zinc blende InP, S substitutional on P next to a C substitutional on P, charge 0, atom: In with 1 C at 2.21 Å, 2 P at 2.58 Å and 1 S at 2.75 Å, 2.2 Å from the defect | DFT (r2SCAN) | In Bader charge q (ground state) 0.94 e | change in In Bader charge relative to the perfect crystal 0.12 e
TiSi2 [#63], vacancy-mediated In diffusion, substituting for Si, with an Si vacancy partner, cell setting a < c < b | DFT (r2SCAN) | Bader charge of In in the lowest-energy configuration 0.03 e | m_In, lowest-energy state 0 μ_B | ΔV_rel (ground state) 3.9 Å³ | d_min(In-Si) in the lowest-energy configuration 2.61 Å | d_min(In-Ti) in the lowest-energy configuration 2.70 Å